Simulation summary

Formula	Case	Theory	Remark	Initial-state O 1s binding-energy shift (relative to its element's mean in the defect-free film) [eV]	Initial-state O 1s binding-energy shift (relative to the same atom without the defect) [eV]
amorphous InGaZnO_x (In/Ga/Zn molar ratio 3/1/2)	O atom (bonded to 2 In and 1 Zn; 3.22 Å from the defect) at an O vacancy (charge 0; the missing O was bonded to 3 In; nearest metals In at 1.8 Å, In at 1.8 Å, In at 2.1 Å, Ga at 3.6 Å and Zn at 3.7 Å)	r²SCAN	not checked against measurements; a learned potential made the glass; with the core hole its sign may differ	-0.31	-0.04
amorphous InGaZnO_x (In/Ga/Zn molar ratio 2/1/2)	O atom (bonded to 1 Ga and 3 Zn; 2.70 Å from the defect) at an O vacancy (charge 0; the missing O was bonded to 1 In and 2 Ga; nearest metals Ga at 1.6 Å, Ga at 1.6 Å, In at 2.7 Å, Ga at 3.2 Å and Zn at 3.3 Å)	r²SCAN	not checked against measurements; a learned potential made the glass; with the core hole its sign may differ	0.54	0.02
amorphous In-Ga-Zn oxide (In:Ga:Zn = 4:2:3)	O atom (bonded to 2 In and 1 Ga; to 3 In and 1 Ga without the defect; 3.26 Å from the defect) at interstitial H (charge -1; as a hydroxyl; nearest metals In at 2.6 Å, In at 2.7 Å, In at 3.0 Å, Zn at 3.0 Å and In at 3.2 Å)	r²SCAN	not checked against measurements; a learned potential made the glass; metals trap two of the electrons, and in HSE06 such forms are almost never as stable as charge +1; without the cell's charged background, about 0.2 eV higher per unit of positive charge; with the core hole its sign may differ	-0.66	-1.02
amorphous InGaZnO_x (In/Ga/Zn molar ratio 5/1/3)	O atom (bonded to 1 Ga and 3 Zn; 3.39 Å from the defect) at an O vacancy (charge +2; the missing O was bonded to 1 Ga and 2 Zn; nearest metals Zn at 2.4 Å, Zn at 2.5 Å, Ga at 2.7 Å, In at 2.9 Å and Ga at 3.4 Å)	r²SCAN	not checked against measurements; a learned potential made the glass; without the cell's charged background, about 0.2 eV higher per unit of positive charge; with the core hole its sign may differ	0.80	0.23
a-In2O3	O atom (bonded to 3 In; 3.10 Å from the defect) at an O vacancy (charge +2; the missing O was bonded to 4 In; nearest metals In at 2.1 Å, In at 2.2 Å, In at 2.3 Å, In at 2.7 Å and In at 3.5 Å)	r²SCAN	not checked against measurements; a learned potential made the glass; the structure isn't a minimum in HSE06; includes a lasting rearrangement of the glass; without the cell's charged background, about 0.2 eV higher per unit of positive charge; with the core hole its sign may differ	-0.08	-0.05
amorphous ternary oxide containing indium and zinc in a mole ratio of 1 to 1	O atom (bonded to 2 In and 1 Zn; 3.47 Å from the defect) at an O vacancy holding one H (charge -1; as H on metal; the missing O was bonded to 2 In and 1 Zn; nearest metals In at 1.9 Å, Zn at 2.1 Å, In at 2.2 Å, In at 3.2 Å and Zn at 3.6 Å)	r²SCAN	not checked against measurements; a learned potential made the glass; the structure isn't a minimum in HSE06; it may ionize in a larger cell; metals trap two of the electrons, and in HSE06 such forms are almost never as stable as charge +1; without the cell's charged background, about 0.2 eV higher per unit of positive charge; with the core hole its sign may differ	-0.57	-0.26
amorphous InGaZnO_x (In/Ga/Zn molar ratio 3/2/1)	O atom (bonded to 2 In and 2 Zn; 3.37 Å from the defect) at an O vacancy holding one H (charge +1; as H on metal; the missing O was bonded to 2 In, 1 Ga and 1 Zn; nearest metals Ga at 1.9 Å, Zn at 2.5 Å, In at 2.7 Å, In at 3.1 Å and In at 3.6 Å)	r²SCAN	not checked against measurements; a learned potential made the glass; without the cell's charged background, about 0.2 eV higher per unit of positive charge; with the core hole its sign may differ	0.55	0.18
amorphous ternary oxide containing gallium and zinc in a mole ratio of 2 to 1	O atom (bonded to 2 Ga and 1 Zn; 3.03 Å from the defect) at interstitial H (charge -1; as a hydroxyl; nearest metals Zn at 2.6 Å, Zn at 2.6 Å, Zn at 2.6 Å, Zn at 2.7 Å and Zn at 2.7 Å)	r²SCAN	not checked against measurements; a learned potential made the glass; metals trap two of the electrons, and in HSE06 such forms are almost never as stable as charge +1; includes a lasting rearrangement of the glass; without the cell's charged background, about 0.2 eV higher per unit of positive charge; with the core hole its sign may differ	-0.52	-0.36
low-density a-InGaZnO4 (ρ = 5.53 g/cm³)	O atom (bonded to 3 In; 3.72 Å from the defect) at interstitial H (charge -1; as a hydroxyl; nearest metals Zn at 2.4 Å, Zn at 2.4 Å, Ga at 2.5 Å, In at 2.9 Å and Ga at 2.9 Å)	r²SCAN	not checked against measurements; a learned potential made the glass; metals trap two of the electrons, and in HSE06 such forms are almost never as stable as charge +1; includes a lasting rearrangement of the glass; without the cell's charged background, about 0.2 eV higher per unit of positive charge; with the core hole its sign may differ	-0.38	0.03
amorphous ternary oxide containing indium and gallium in a mole ratio of 1 to 1	O atom (bonded to 1 In and 2 Ga; 3.08 Å from the defect) at an O vacancy (charge 0; the missing O was bonded to 2 In and 1 Ga; nearest metals In at 1.6 Å, In at 1.8 Å, Ga at 2.2 Å, Ga at 3.6 Å and Ga at 3.7 Å)	r²SCAN	not checked against measurements; a learned potential made the glass; with the core hole its sign may differ	-0.40	-0.04
amorphous InGaZnO_x (In/Ga/Zn molar ratio 3/1/1)	O atom (neighbours In at 2.15 Å (which has 5 O), In at 2.17 Å (4 O), In at 2.24 Å (5 O), In at 2.43 Å (7 O); 2.84 Å from the defect) at an O vacancy holding two H (charge 0; as two H on metals; the missing O was bonded to 3 In; nearest metals In at 2.0 Å, In at 2.2 Å, In at 2.5 Å, Zn at 2.6 Å and In at 3.6 Å)	r²SCAN	not checked against measurements; a learned potential made the glass; with the core hole its sign may differ	0.36	0.18
amorphous InGaZnO_x (In/Ga/Zn molar ratio 5/1/6)	O atom (bonded to 2 In and 2 Zn; 3.75 Å from the defect) at an O vacancy (charge +2; the missing O was bonded to 2 In and 2 Zn; nearest metals Zn at 1.9 Å, In at 2.2 Å, In at 2.3 Å, Zn at 2.6 Å and Ga at 3.2 Å)	r²SCAN	not checked against measurements; a learned potential made the glass; without the cell's charged background, about 0.2 eV higher per unit of positive charge; with the core hole its sign may differ	-0.24	-0.28